Calculated properties

SrIn2O4 in Pnma was studied in Boltzmann equation in r2SCAN, where its ratio of coherence conductivity κc to total lattice thermal conductivity κL at 300 K (BTE with the r2SCAN functional) equals 6.04 %, its r2SCAN Boltzmann-transport lattice thermal conductivity anisotropy (highest/lowest direction) at 300 K equals 2.03, its lattice contribution to the thermal conductivity along the least conducting axis at 300 K, calculated by solving the BTE with the r²SCAN functional equals 5.18 W m⁻¹ K⁻¹, its average phonon linewidth-to-frequency ratio at 300 K from the Boltzmann transport equation with r2SCAN equals 2.04 % and its average κL (r2SCAN, 300 K) equals 7.11 W m⁻¹ K⁻¹.
Mn7(PO4)6 in #2 was studied in Boltzmann equation in r2SCAN, where its ratio of coherence conductivity κc to total lattice thermal conductivity κL at 300 K (BTE with the r2SCAN functional) equals 51.74 % and its average phonon linewidth-to-frequency ratio at 300 K from the Boltzmann transport equation with r2SCAN equals 5.18 %.